Q: What does SCAN give for Zn replacing Si in trichromium silicide (space group Pm-3n) (dopant: Zn, 25%)?
A: The DOS near E_F (about ±0.4 eV) is 0.644 states/eV per atom.

Q: What does PBEsol give for a neutral Be-on-Ir antisite in LiBeIrCu (space group F-43m) (32-atom cell)?
A: The DOS near E_F (about ±0.4 eV) is 0.255 states/eV per atom.

Task: estimate the PBEsol result for Cu substituting for Fe in LuFe2 (space group Fd-3m) (1 in 16).
Answer: DOS near E_F (about ±0.4 eV) 0.954 states/eV per atom, spin polarisation of the electronic states near the Fermi level -12.60 %, net magnetic moment of the simulation cell (spin only) 22.67 Bohr magnetons and highest spin moment of any atom 1.748 Bohr magnetons

Task: estimate the PBE result for Ga substituting for Si (11-fold site) in Ni7Si4 (space group P-6m2) (25% Ga) (remark: doubtful: the average over energy may be far from the value at the Fermi level itself, and can even change the other way).
Answer: DOS near E_F (about ±0.4 eV) 0.537 states/eV per atom

Q: What does PBE give for a neutral Se-on-S antisite in NbWSSe3 (space group P3m1) (24-atom cell)?
A: The DOS near E_F (about ±0.4 eV) is 0.369 states/eV per atom.

Q: What does r²SCAN give for Nb2TaCN2 (space group I4mm)?
A: The DOS near E_F (about ±0.4 eV) is 0.380 states/eV per atom.

Q: What does r²SCAN give for Zr replacing W (next to 1 Ge and 9 Si) in W3GeSi5 (space group Fmm2) (1 out of 9)?
A: The DOS near E_F (about ±0.4 eV) is 0.192 states/eV per atom.

Q: What does r²SCAN give for the neutral C interstitial in ScSn3 (space group P6_3/mmc) (cell size N_atoms = 24)?
A: The DOS near E_F (about ±0.4 eV) is 0.509 states/eV per atom.

Q: What does r²SCAN give for In substituting for Si (next to 2 Si, 3 Ti and 4 Zr) in ZrTiSi2 (space group Pmc21) (1 in 16)?
A: The DOS near E_F (about ±0.4 eV) is 0.372 states/eV per atom.

Q: What does PBEsol give for Ta2TiC3 (space group I4/mmm)?
A: The DOS near E_F (about ±0.4 eV) is 0.307 states/eV per atom.

Task: estimate the PW91 result for a neutral Ni-on-Al antisite (next to 6 Al and 4 Ni) in Rh2Ni3Al10 (space group P4/mmm) (cell size N_atoms = 30).
Answer: DOS near E_F (about ±0.4 eV) 0.447 states/eV per atom

Task: estimate the rev-vdW-DF2 result for Ta4Nb4CP7 (space group Imm2) (remark: doubtful).
Answer: DOS near E_F (about ±0.4 eV) 0.358 states/eV per atom

Q: What does PBEsol give for a neutral Ru-on-Pt antisite in Ru3Pt (space group Imm2) (cell size N_atoms = 36)?
A: The DOS near E_F (about ±0.4 eV) is 1.041 states/eV per atom.

Task: estimate the r²SCAN result for Hf replacing Y in YGe3 (space group C2/c) (1 out of 8).
Answer: DOS near E_F (about ±0.4 eV) 0.294 states/eV per atom

Task: estimate the PBE result for a neutral Ge-on-Ta antisite in tantalum digermanide (space group P3_212) (cell size N_atoms = 27).
Answer: DOS near E_F (about ±0.4 eV) 0.339 states/eV per atom

Task: estimate the revPBE result for Au replacing Pd in Pd2Al3 (space group C2/m) (doped at 1 in 12, biaxially strained by -1.5% in the (11-20) plane).
Answer: DOS near E_F (about ±0.4 eV) 0.239 states/eV per atom